First-principles data

vdW-DF2 predicts that MgZn3O4 (P-4m2, #115) (+2% equibiaxial strain in (001)) has a cell volume per atom of 13 Å^3/atom.
HSE gives MgScCu2 (Fm-3m, #225) a mean density of states in a window of roughly ±0.2 eV centred on E_F of 0.561 states/eV per atom, an average Fermi velocity of 6.027 10⁵ m/s, a Hill shear modulus of 35.93 GPa, a Hill Young's modulus E_H of 93.53 GPa, a single-crystal elastic constant C11 of 110.6 GPa and a single-crystal elastic constant C12 of 62.40 GPa.
MACE-MPA-0 (machine-learned potential) gives InAl3N2As2 (Cm) (remark: without LO-TO splitting) a maximum zone-center phonon frequency (no LO-TO splitting) of 628 1/cm.
GGA-PBEsol gives YCr2Ga2C (P4/mmm, #123) (remark: without LO-TO splitting) a maximum zone-center phonon frequency (no LO-TO splitting) of 677 1/cm.